{"compound": "Mg2Zn3S2Se3", "space_group": "Imm2", "system": "+2% biaxial strain in the (010) plane, other dimensions held", "method": "DFT-HSE06", "mean distance to the closest neighbouring atom [angstrom]": 2.476, "shortest Mg–neighbor distance in the first coordination shell [angstrom]": 2.480, "maximum distance from Mg to its first-shell neighbors [angstrom]": 2.593}
{"compound": "Mg4La2NdPd4", "space_group": "Immm", "system": "on the lattice of Mg4La2NdAg4", "method": "DFT-PBEsol", "mean distance to the closest neighbouring atom [angstrom]": 2.921, "⟨d⟩ from the Pd site to its 9 NNs [angstrom]": 3.042}
{"compound": "PbMnWO6", "space_group": "P312", "system": "90° spin-spiral state", "method": "DFT-PBEsol", "mean distance to the closest neighbouring atom [angstrom]": 1.966}
{"compound": "Ag2CrS2F", "space_group": "P-3m1", "system": "spins up-up-down-down", "method": "DFT-PBEsol", "mean distance to the closest neighbouring atom [angstrom]": 2.439}
{"compound": "W2Ru3Ni", "space_group": "Cm", "system": "+2.4% biaxial strain in (100), no Poisson relaxation", "method": "DFT-r2SCAN", "mean distance to the closest neighbouring atom [angstrom]": 2.642, "shortest Ni–neighbor distance in the first coordination shell [angstrom]": 2.647, "maximum distance from Ni to its first-shell neighbors [angstrom]": 2.821}
{"compound": "ordered Ga0.8Al0.2As", "space_group": "I-4", "system": "+1.5% biaxial strain in (001), no Poisson relaxation", "method": "DFT-r2SCAN", "mean distance to the closest neighbouring atom [angstrom]": 2.478, "shortest Al–neighbor distance in the first coordination shell [angstrom]": 2.478, "maximum distance from Al to its first-shell neighbors [angstrom]": 2.478}
{"compound": "V3TaS2Se4Te2", "space_group": "P3m1", "system": "fixed W3TaS2Se4Te2 cell", "method": "r2SCAN+D3(BJ)", "mean distance to the closest neighbouring atom [angstrom]": 2.503, "⟨d⟩ from the V site to its 6 NNs [angstrom]": 2.517}
{"compound": "Ga4SbBi3", "space_group": "R3m", "system": "+2.25% shear strain between [1-100] and [0001]", "method": "DFT-r2SCAN", "mean distance to the closest neighbouring atom [angstrom]": 2.707}
{"compound": "C7H7NO2Se4", "space_group": "P21/c", "system": "fixed C7H7NO2S4 cell", "method": "r2SCAN+D3(BJ)", "mean distance to the closest neighbouring atom [angstrom]": 1.283, "⟨d⟩ from the Se site to its 2 NNs [angstrom]": 1.888}
{"compound": "Bi2OS2", "space_group": "P4/nmm", "system": "-2.25% biaxial strain in the (001) plane, other dimensions held", "method": "HSE06+D3", "mean distance to the closest neighbouring atom [angstrom]": 2.465, "shortest O–neighbor distance in the first coordination shell [angstrom]": 2.303, "maximum distance from O to its first-shell neighbors [angstrom]": 2.303}
{"compound": "chalcopyrite zinc tin arsenide", "system": "+2.4% axial strain along [110] at fixed cross-section", "method": "DFT-HSE06", "mean distance to the closest neighbouring atom [angstrom]": 2.528, "shortest Zn–neighbor distance in the first coordination shell [angstrom]": 2.496, "maximum distance from Zn to its first-shell neighbors [angstrom]": 2.518}
{"compound": "AuGaS2", "space_group": "I-42d", "system": "fixed AgGaS2 cell", "method": "DFT-HSE06", "mean distance to the closest neighbouring atom [angstrom]": 2.368, "⟨d⟩ from the Au site to its 4 NNs [angstrom]": 2.542}
{"compound": "Y6Sb5S", "space_group": "C2/m", "system": "on the lattice of Y6As5S", "method": "DFT-r2SCAN", "mean distance to the closest neighbouring atom [angstrom]": 2.829, "⟨d⟩ from the Sb site to its 6 NNs [angstrom]": 2.913}
{"compound": "MnFe2Co4Ni2", "space_group": "P3m1", "system": "fixed MnFe2Co4Pd2 cell", "method": "DFT-PBEsol", "remark": "doubtful", "mean distance to the closest neighbouring atom [angstrom]": 2.511, "⟨d⟩ from the Ni site to its 12 NNs [angstrom]": 2.548}
{"compound": "C14H10N4S4", "space_group": "C2/m", "system": "-3.6% axial strain along [001] at fixed cross-section", "method": "r2SCAN+D3(BJ)", "mean distance to the closest neighbouring atom [angstrom]": 1.201, "shortest H–neighbor distance in the first coordination shell [angstrom]": 1.021, "maximum distance from H to its first-shell neighbors [angstrom]": 1.081}
{"compound": "HfNiGe2", "space_group": "Pmn21", "system": "+3% biaxial strain in the (100) plane, other dimensions held", "method": "DFT-r2SCAN", "mean distance to the closest neighbouring atom [angstrom]": 2.477, "shortest Ge–neighbor distance in the first coordination shell [angstrom]": 2.379, "maximum distance from Ge to its first-shell neighbors [angstrom]": 3.239}
{"compound": "Hf3FeCo2", "space_group": "P-3m1", "system": "shear strain of +2.25% between the [11-20] and [1-100] directions", "method": "DFT-PBEsol", "mean distance to the closest neighbouring atom [angstrom]": 2.664, "shortest Hf–neighbor distance in the first coordination shell [angstrom]": 2.660, "maximum distance from Hf to its first-shell neighbors [angstrom]": 2.718}
{"compound": "copper germanide (Cu3Ge)", "space_group": "Pm-3m", "system": "shear strain of +2.25% between the [001] and [110] directions", "method": "DFT-r2SCAN", "mean distance to the closest neighbouring atom [angstrom]": 2.577, "shortest Ge–neighbor distance in the first coordination shell [angstrom]": 2.577, "maximum distance from Ge to its first-shell neighbors [angstrom]": 2.619}
{"compound": "PdSe", "space_group": "R-3m", "system": "on the lattice of PtSe", "method": "r2SCAN+rVV10", "mean distance to the closest neighbouring atom [angstrom]": 2.444, "⟨d⟩ from the Pd site to its 6 NNs [angstrom]": 2.556}
{"compound": "ordered Hf0.5Ti0.5SiO4", "space_group": "I-4m2", "system": "fixed HfSnSi2O8 cell", "method": "DFT-PBEsol", "mean distance to the closest neighbouring atom [angstrom]": 1.722, "⟨d⟩ from the Ti site to its 8 NNs [angstrom]": 2.153}
{"compound": "ReMoS4", "system": "two-dimensional structure", "method": "DFT-r2SCAN", "mean distance to the closest neighbouring atom [angstrom]": 2.380, "separation of the outermost nuclei along the surface normal [angstrom]": 3.220, "cell length a [angstrom]": 5.481, "unit-cell parameter b [angstrom]": 6.408, "⟨d⟩ from the Re site to its 6 NNs [angstrom]": 2.391}
{"compound": "BaZnGa2", "space_group": "Cmcm", "system": "fixed SrZnGa2 cell", "method": "DFT-PBEsol", "mean distance to the closest neighbouring atom [angstrom]": 2.749, "⟨d⟩ from the Ba site to its 17 NNs [angstrom]": 3.383}
{"compound": "Ir2Pb", "space_group": "Pnma", "system": "fixed Ir2Sn cell", "method": "DFT-r2SCAN", "mean distance to the closest neighbouring atom [angstrom]": 2.714, "⟨d⟩ from the Pb site to its 12 NNs [angstrom]": 2.851}
{"compound": "ε-Ti2N", "space_group": "P42/mnm", "system": "+3% shear strain between [110] and [001]", "method": "DFT-r2SCAN", "mean distance to the closest neighbouring atom [angstrom]": 2.060, "shortest N–neighbor distance in the first coordination shell [angstrom]": 2.048, "maximum distance from N to its first-shell neighbors [angstrom]": 2.096}